Simulation summary

compound; symmetry; system; method; remark; result; expt.
GaSr4Si3; Pmm2; -; r²SCAN; -; electronic density of states near the Fermi level (within about 0.2 eV) 0.267 states/eV per atom; -
Cr7Ta; I4/mmm; pressurized to 6 GPa; TM; -; electronic density of states near the Fermi level (within about 0.2 eV) 0.602 states/eV per atom; -
Sn4CuPt3Ba2; P-4m2; uniaxial ε_[001] = +4.5%, ε_⊥ = 0; GGA-PBEsol; -; "electronic density of states near the Fermi level (within about 0.2 eV) 0.536 states/eV per atom; energy relative to the unstrained structure 17.40 meV atom⁻¹; tension-positive uniaxial stress 4.876 GPa"; -
VSiO2; R-3m; -; GGA-PBEsol; -; "electronic density of states near the Fermi level (within about 0.2 eV) 0.634 states/eV per atom; average Fermi velocity 3.616 10⁵ m/s"; -
PdMo8; I4/mmm; -; GGA-PBEsol; -; "electronic density of states near the Fermi level (within about 0.2 eV) 0.962 states/eV per atom; shear modulus (VRH average) 80.83 GPa; modulus of elasticity (Hill average) 219.9 GPa; single-crystal elastic constant C11 352.3 GPa; single-crystal elastic constant C12 234.2 GPa; single-crystal elastic constant C13 192.0 GPa"; -
CuMo3; Pm-3n; -; GGA-PBEsol; -; electronic density of states near the Fermi level (within about 0.2 eV) 0.774 states/eV per atom; -
Pd4Au; I4/mmm; -; r²SCAN; -; electronic density of states near the Fermi level (within about 0.2 eV) 1.618 states/eV per atom; -
Pd3CoFe2; P2/m; -; GGA-PBEsol; -; "electronic density of states near the Fermi level (within about 0.2 eV) 0.863 states/eV per atom; spin polarization around the Fermi energy -67.12 %; largest local magnetic moment (spin contribution) 2.922 Bohr magnetons"; -
Co4Zn3Sn; I4/mmm; -; SCAN+rVV10; -; electronic density of states near the Fermi level (within about 0.2 eV) 0.455 states/eV per atom; -
GaZn2Zr; P6_3/mmc; -; r²SCAN; -; electronic density of states near the Fermi level (within about 0.2 eV) 0.603 states/eV per atom; -
AlPt2Pd2; I4/mmm; uniaxial ε_[100] = +3%, ε_⊥ = 0; MS-PBEl; -; electronic density of states near the Fermi level (within about 0.2 eV) 1.021 states/eV per atom; -
RuNbSi; P-62m; -; SCAN; -; electronic density of states near the Fermi level (within about 0.2 eV) 0.692 states/eV per atom; -
Al2PtCo2Ti; Amm2; -; r²SCAN; -; "electronic density of states near the Fermi level (within about 0.2 eV) 0.321 states/eV per atom; spin polarization around the Fermi energy 76.59 %; largest local magnetic moment (spin contribution) 1.226 Bohr magnetons"; -
Al5NiMn4; P4/mmm; -; GGA-PBEsol; -; "electronic density of states near the Fermi level (within about 0.2 eV) 0.505 states/eV per atom; spin polarization around the Fermi energy -32.52 %; largest local magnetic moment (spin contribution) 2.222 Bohr magnetons; magnetocrystalline anisotropy energy (positive for an easy axis) 0.123 meV atom⁻¹; K_u 1.580 MJ/m³; orbital moment m_orb of the most strongly magnetic element 0.030 Bohr magnetons"; -
PtRh3V2; Cmmm; shear strain of +3% between the [010] and [001] directions; r²SCAN; -; "electronic density of states near the Fermi level (within about 0.2 eV) 0.926 states/eV per atom; energy relative to the unstrained structure 5.107 meV atom⁻¹; stress in shear 3.960 GPa"; -
ZnRhSr2N; P4/mmm; -; WC; -; "electronic density of states near the Fermi level (within about 0.2 eV) 0.414 states/eV per atom; shear modulus (VRH average) 41.17 GPa; modulus of elasticity (Hill average) 105.8 GPa; single-crystal elastic constant C11 137.5 GPa; single-crystal elastic constant C12 21.76 GPa; single-crystal elastic constant C13 44.71 GPa"; -
Ir6MoNb; P-6m2; uniaxial ε_[1-100] = +2.4%, ε_⊥ = 0; LDA; doubtful: the average over energy may be far from the value at the Fermi level itself, and can even change the other way; electronic density of states near the Fermi level (within about 0.2 eV) 0.510 states/eV per atom; -
La2NiAlO6; R-3; -; PBEsol+U; -; "electronic density of states near the Fermi level (within about 0.2 eV) 0.327 states/eV per atom; spin polarization around the Fermi energy 99.90 %; largest local magnetic moment (spin contribution) 1.434 Bohr magnetons"; -
WC2; R-3m; in the unit cell of WB2; r²SCAN; -; "electronic density of states near the Fermi level (within about 0.2 eV) 0.324 states/eV per atom; average Fermi velocity 7.743 10⁵ m/s"; -
Fe6CoPt2Ni; P4mm; at 5 GPa; TM; -; "electronic density of states near the Fermi level (within about 0.2 eV) 0.703 states/eV per atom; spin polarization around the Fermi energy -51.10 %; largest local magnetic moment (spin contribution) 3.016 Bohr magnetons"; -
NiIr8; I4/mmm; uniaxially strained by -1.5% along [100]; r²SCAN; -; "electronic density of states near the Fermi level (within about 0.2 eV) 1.031 states/eV per atom; energy relative to the unstrained structure 5.472 meV atom⁻¹; tension-positive uniaxial stress -8.690 GPa"; -
NiCo2GeSi2; P4/mmm; -; PBEsol+SOC; -; "electronic density of states near the Fermi level (within about 0.2 eV) 0.592 states/eV per atom; largest local magnetic moment (spin contribution) 0.390 Bohr magnetons; largest absolute orbital contribution to an atom's magnetic moment 0.016 Bohr magnetons"; -
WPd4; R-3m; -; GGA-PBEsol; -; "electronic density of states near the Fermi level (within about 0.2 eV) 1.128 states/eV per atom; shear modulus (VRH average) 50.59 GPa; modulus of elasticity (Hill average) 141.2 GPa; single-crystal elastic constant C11 310.7 GPa; single-crystal elastic constant C12 242.5 GPa; single-crystal elastic constant C13 130.2 GPa"; -
Pd5CdSb; P4/mmm; -; revTPSS; -; electronic density of states near the Fermi level (within about 0.2 eV) 0.367 states/eV per atom; -
MnAu2; C2/m; -; GGA-PBEsol; -; "electronic density of states near the Fermi level (within about 0.2 eV) 0.498 states/eV per atom; largest local magnetic moment (spin contribution) 3.843 Bohr magnetons"; MnAu2 (tetragonal, I4/mmm): ordered moment 3.04 μB (for Mn, 290 K)
VMo4N4; I4/m; -; HSE12s; -; electronic density of states near the Fermi level (within about 0.2 eV) 0.252 states/eV per atom; -
Hg3CoTi4; P4/mmm; in the unit cell of Ti4CoZn3; HSE; -; electronic density of states near the Fermi level (within about 0.2 eV) 0.761 states/eV per atom; -
Zr3S3Se2Te; P3m1; ε_biax = +1.6% in the (0001) plane; GGA-PBEsol; -; electronic density of states near the Fermi level (within about 0.2 eV) 0.209 states/eV per atom; -
Ce2N2Cl5; Cmmm; -; TPSS; -; electronic density of states near the Fermi level (within about 0.2 eV) 1.204 states/eV per atom; -
NbMo3C4; Fmm2; -; r²SCAN; -; electronic density of states near the Fermi level (within about 0.2 eV) 0.353 states/eV per atom; -
CuNiCo2; P4mm; -; GGA-PBEsol; -; "electronic density of states near the Fermi level (within about 0.2 eV) 1.000 states/eV per atom; average Fermi velocity 2.909 10⁵ m/s; spin polarization around the Fermi energy -66.36 %; largest local magnetic moment (spin contribution) 1.576 Bohr magnetons; magnetocrystalline anisotropy energy (positive for an easy axis) -0.042 meV atom⁻¹; K_u -0.636 MJ/m³"; -
Mn3CrV2; R-3m; in the unit cell of Mo2CrMn3; LDA; -; electronic density of states near the Fermi level (within about 0.2 eV) 1.904 states/eV per atom; -